DFT results

cubic BaF2(110) on top of cubic LuNiSb(110), lattice match 2 | r2SCAN+rVV10 with HSE06 band edges | valence offset (film less substrate) -6.74 eV | conduction offset (film less substrate) 1.75 eV